Calculated properties

Within r2SCAN, a substitutional In impurity at the Zn site (site 2 of 3) in Cd₃Zn₃Se₂Te₄ (space group P3m1) (substitution level 1/9) is found to have a theoretical widest gap near the Fermi level of 0.572 eV and a theoretical gap between filled and empty levels of 0.000 eV.
Within HISS, a (001)-oriented surface of neptunium nitride NpN (space group Fm3̄m) (9.6 Å slab) (remark: doubtful: the cells may be in different spin or electronic states, so their differences needn't come from the stated change) is found to have a largest spin moment on one atom of 3.146 μB.
A (100)-oriented surface of Ti₄MoIr₃ intermetallic (space group I4/mmm) (8.8 Å slab) was studied in HSE06, where its density of states within about 0.2 eV of the Fermi level equals 0.442 states/eV per atom.
Within r2SCAN, a (100)-oriented surface of NbRh₂Zn intermetallic (space group I4/mmm) (8.1 Å slab) is found to have a mean distance to the nearest neighbour of 2.634 Å, a distance between the film's outermost nuclei of 6.408 Å and a shortest distance between two atoms of 2.606 Å.
Within PBEsol+DMFT, a (110)-oriented surface of HfPd₂In intermetallic (space group P4/mmm) (4.7 Å slab) is found to have a largest lasting moment of a d shell in the paramagnet of 0.022 μB, a largest instantaneous moment of a d shell of 0.778 μB and a mass enhancement of the quasiparticles of 1.010.
The (001) surface of SrCaAg (space group C2/m) (21.7 Å film) was studied in r2SCAN, where its mean distance to the nearest neighbour equals 3.116 Å, its distance between the film's outermost nuclei equals 20.71 Å and its shortest distance between two atoms equals 2.918 Å.
A neutral H interstitial in potassium yttrium ruthenium hydride KYRuH₆ (space group F4̄3m) (periodic cell with 36 atoms) was studied in HSE06, where its theoretical widest gap near the Fermi level equals 3.068 eV and its theoretical gap between filled and empty levels equals 0.000 eV.
Within r2SCAN, CaMgCu intermetallic (space group Pbcm) is found to have a lattice constant a of 5.777 Å, a lattice constant b of 7.895 Å and a lattice constant c of 6.044 Å.
Li substituting for Zn (site 2 of 4) in Cd2Zn4STe5 (space group P1) (1 in 8) was studied in PET-OMAD-S (machine-learned potential), where its substitution energy equals -0.28 eV.
Within SOGGA, the (10-10) surface of Fe6Co5Ni (space group P-3m1) (10.3 Å film) (remark: doubtful: it includes the strain energy of another functional's geometry) is found to have a surface energy of 2.95 J/m2.
Within r2SCAN, the zirconium titanium vanadium carbide Zr₂Ti₂VC₅ (space group R3̄m) is found to have a lattice constant a of 3.156 Å and a lattice constant c of 38.39 Å.
A substitutional In impurity at the Ge site in hafnium zirconium germanide Hf₃Zr₂Ge₃ (space group P6₃/mcm) (substitution level 1/12) was studied in PBEsol, where its density of states within about 0.4 eV of the Fermi level equals 0.512 states/eV per atom.
Within PBEsol, a substitutional As impurity at the Sb site (next to 4 Al) in ordered Ga₀.₂₅Al₀.₇₅Sb (space group Amm2) (substitution level 1/16) is found to have a theoretical widest gap near the Fermi level of 0.570 eV and a theoretical gap between filled and empty levels of 0.570 eV.
Zn₂SiO₄-V (space group Imma) was studied in r2SCAN+rVV10 (remark: doubtful: it includes the strain energy of another functional's geometry), where its formation energy equals -2.23 eV/atom. In experiments on Zn2SiO4 (R-3), the formation enthalpy is -1636.7 kJ/mol (298 K).
Within PBEsol, a substitutional Mn impurity at the Au site in fluorite-type AuIn₂ (substitution level 1/8) (remark: doubtful: a missing or small moment may come from starting with too little spin, or none) is found to have a substitution energy of 2.01 eV.
the lithium strontium tin selenide Li₂SrSnSe₄ (space group I4̄2m) was studied in r2SCAN, where its theoretical smallest direct gap equals 2.089 eV.